Computed values

compound & system & theory & remark & result \\
\hline
single Ta atom on freestanding pristine monolayer MoSe2 in the 1H phase & where the adatom comes to rest & r²SCAN+rVV10 & this method missed its lab check & out-of-plane distance from the center plane of the sheet 3.15 Å \\
single Ne atom on freestanding graphene with a pore formed by removing one C₆ ring and replacing the 6 edge atoms with N & at the bottom of the physisorption potential well & r²SCAN+rVV10 & - & vertical distance from the central plane of the sheet 1.64 Å; distance to the defect center projected onto the sheet plane 0.01 Å; Bader net charge Q_Ne -0.01 e; nearest-neighbour Ne(guest)–N(sheet) separation 3.27 Å; largest shift in position of a sheet atom 0.00 Å; net magnetic moment 0.00 μ_B \\
single Cu adatom on a free-standing pristine GaSe monolayer & at the site of strongest binding & r²SCAN+rVV10 & - & out-of-plane distance from the center plane of the sheet 0.12 Å; Bader effective charge of Cu, positive for electron loss 0.14 e; Hirshfeld spin population of Cu, N↑ − N↓ 0.07 μ_B; total spin magnetic moment 1 μ_B; shortest Cu-Se distance 2.34 Å; shortest Cu-Ga distance 2.36 Å \\
isolated Ru atom on free-standing monolayer 1H-MoS2 containing a tilt grain boundary of misorientation angle 21.8° made of 5- and 7-membered rings with Mo-Mo homoelemental bonds & at the transition state for crossing the sheet & r²SCAN+rVV10 & - & out-of-plane distance from the center plane of the sheet 0.07 Å; Bader effective charge of Ru, positive for electron loss 0.16 e; shortest Ru-Mo distance 2.30 Å; shortest Ru-S distance 2.31 Å; energy penalty for distorting the sheet 3.12 eV \\
single Li atom on suspended monolayer h-BN with a six-atom nanopore (one ring missing), 6 rim atoms each saturated by one H & where the adatom comes to rest & r²SCAN+rVV10 & this method missed its lab check & out-of-plane distance from the center plane of the sheet 1.82 Å \\
one Sc atom on free-standing nanoporous graphene with a H-terminated one-ring pore (6 C atoms removed, 6 rim atoms each bonded to one H) & at the transition state for crossing the sheet & r²SCAN+rVV10 & - & out-of-plane distance from the center plane of the sheet 0.52 Å; Bader effective charge of Sc, positive for electron loss 1.38 e; Hirshfeld spin population of Sc, N↑ − N↓ 0.74 μ_B; total spin magnetic moment 1 μ_B; shortest Sc-H distance 2.05 Å; shortest Sc-C distance 2.17 Å \\
single Sr adatom on a free-standing h-BN monolayer containing a divacancy & at the transition state for crossing the sheet & r²SCAN+rVV10 & - & out-of-plane distance from the center plane of the sheet 0.00 Å; Bader effective charge of Sr, positive for electron loss 1.44 e; Hirshfeld spin population of Sr, N↑ − N↓ 0.00 μ_B; total spin magnetic moment 0 μ_B; shortest Sr-N distance 2.18 Å; shortest Sr-B distance 2.50 Å \\
Mo on free-standing pristine 1L 1H-WSe2 under +2% biaxial strain (tensile) & at the site of strongest binding & r²SCAN+rVV10 & - & out-of-plane distance from the center plane of the sheet 0.00 Å; Bader effective charge of Mo, positive for electron loss 0.86 e; Hirshfeld spin population of Mo, N↑ − N↓ 0.00 μ_B; total spin magnetic moment 0 μ_B; shortest Mo-Se distance 2.52 Å; shortest Mo-W distance 2.56 Å \\
one Mo atom on free-standing monolayer 1H-MoSe2 with one Mo vacancy & at the transition state for crossing the sheet & r²SCAN+rVV10 & - & out-of-plane distance from the center plane of the sheet 2.19 Å; Bader effective charge of Mo, positive for electron loss 1.00 e; Hirshfeld spin population of Mo, N↑ − N↓ 2.45 μ_B; total spin magnetic moment 0 μ_B; shortest Mo-Se distance 2.37 Å; energy penalty for distorting the sheet 0.98 eV \\
one Ni atom on free-standing pristine graphene, at 4% biaxial tension & where the adatom comes to rest & r²SCAN+rVV10 & this method missed its lab check & out-of-plane distance from the center plane of the sheet 1.44 Å \\
In adatom on free-standing single-layer hexagonal BN with a four-atom vacancy (one N plus its three nearest neighbours) and 6 O-substituted rim atoms & where the adatom comes to rest & r²SCAN+rVV10 & this method missed its lab check & out-of-plane distance from the center plane of the sheet 2.24 Å \\
one Pt atom on free-standing pristine monolayer 1H-MoS2, at 4% biaxial tension & at the transition state for passing through & r²SCAN+rVV10 & - & out-of-plane distance from the center plane of the sheet 1.32 Å; Bader effective charge of Pt, positive for electron loss -0.13 e; Hirshfeld spin population of Pt, N↑ − N↓ 0.08 μ_B; total spin magnetic moment 2 μ_B; shortest Pt-S distance 2.25 Å; shortest Pt-Mo distance 2.50 Å \\
Ir adatom on freestanding pristine h-BN monolayer, biaxially stretched by 4% & where the adatom comes to rest & r²SCAN+rVV10 & this method missed its lab check & out-of-plane distance from the center plane of the sheet 1.95 Å \\
lone V atom on a free-standing graphene sheet with a 555777-type double vacancy & where the adatom comes to rest & r²SCAN+rVV10 & this method missed its lab check & out-of-plane distance from the center plane of the sheet 1.52 Å \\
isolated Al atom on free-standing monolayer 1H-MoS2 containing a tilt grain boundary of misorientation angle 21.8° made of 5- and 7-membered rings with Mo-Mo homoelemental bonds & where the adatom comes to rest & r²SCAN+rVV10 & this method missed its lab check & out-of-plane distance from the center plane of the sheet 2.01 Å \\
single Mn adatom on substrate-free graphene with a Stone-Wales defect & where the adatom comes to rest & r²SCAN+rVV10 & this method missed its lab check & out-of-plane distance from the center plane of the sheet 2.02 Å \\